HSE predicts that ordered Pd2Ge0.5Si0.5 [P4/mmm] has a DOS within ~0.2 eV of E_F of 0.228 states/eV per atom.
HSEsol+SOC gives intermetallic Sc3ZrSn2 [P-4m2] a DOS within ~0.2 eV of E_F of 0.650 states/eV per atom.
GGA-PBEsol gives PdSiGe [Pmn2_1] a DOS within ~0.2 eV of E_F of 0.342 states/eV per atom, a Hill shear modulus of 50.65 GPa, a modulus of elasticity (Hill average) of 134.3 GPa, a Hill-averaged Poisson ratio of 0.326, a polycrystalline longitudinal elastic wave velocity v_l of 5.298 km s⁻¹ and a polycrystalline shear wave velocity of 2.692 km s⁻¹.
HSE predicts that TaNbInC [P-3m1] has a DOS within ~0.2 eV of E_F of 0.336 states/eV per atom.
r2SCAN-L predicts that TaSi3CGe3 [R3m] has a DOS within ~0.2 eV of E_F of 0.387 states/eV per atom.
TM predicts that intermetallic WPd3 [I4/mmm] (under uniaxial strain of +2% in the [110] direction, other dimensions fixed) has a DOS within ~0.2 eV of E_F of 0.683 states/eV per atom, an average Fermi velocity of 3.771 10⁵ m/s, a strain energy per atom of 7.165 meV/atom and an axial stress under uniaxial loading (tensile positive) of 7.722 GPa.
r²SCAN predicts that Sn2Si3C4Ge [R3m] (external pressure of 1.5 GPa) has a DOS within ~0.2 eV of E_F of 0.096 states/eV per atom.
r2SCAN+rVV10 predicts that D019 Ni3In (uniaxially strained by -2.4% along [1-100]) has a DOS within ~0.2 eV of E_F of 0.849 states/eV per atom, a spin polarisation in the vicinity of the Fermi level of -61.18 %, a max. atomic spin moment m_s of 0.346 Bohr magnetons, a strain energy per atom of 4.139 meV/atom and an axial stress under uniaxial loading (tensile positive) of -4.456 GPa.
HSE gives TaSi2C3 [P3m1] a DOS within ~0.2 eV of E_F of 0.252 states/eV per atom.
DFT-LDA gives delta-WN [P-6m2] (+1% biaxial strain in the (10-10) plane) a DOS within ~0.2 eV of E_F of 0.491 states/eV per atom, an average Fermi velocity of 7.370 10⁵ m/s, a strain energy per atom of 5.369 meV/atom and a mean biaxial stress (tension positive) of 8.580 GPa.
HSE predicts that Ni5BiTe2 [I4/mmm] has a DOS within ~0.2 eV of E_F of 0.390 states/eV per atom.
r2SCAN+rVV10 gives intermetallic LaTiPd2Zn [I-4m2] a DOS within ~0.2 eV of E_F of 1.114 states/eV per atom.
r2SCAN+rVV10 predicts that NbTiSi (niobium titanium silicide) [P-62m] has a DOS within ~0.2 eV of E_F of 0.745 states/eV per atom.
r²SCAN gives ScCu5 [F-43m] a DOS within ~0.2 eV of E_F of 0.592 states/eV per atom and a ρ_0λ averaged over transport directions of 12.31 10⁻¹⁶ Ω m².
HSE gives SrLaIr2P2 (strontium lanthanum iridium phosphide) [P-3m1] a DOS within ~0.2 eV of E_F of 0.651 states/eV per atom, a Hill shear modulus of 40.98 GPa, a modulus of elasticity (Hill average) of 109.9 GPa, an elastic stiffness c11 of 215.2 GPa, an elastic stiffness c12 of 138.6 GPa and an elastic stiffness c13 of 63.56 GPa.
TPSS gives MnCoTe [F-43m] a DOS within ~0.2 eV of E_F of 0.436 states/eV per atom, an average Fermi velocity of 4.481 10⁵ m/s, a spin polarisation in the vicinity of the Fermi level of 99.88 % and a max. atomic spin moment m_s of 3.587 Bohr magnetons.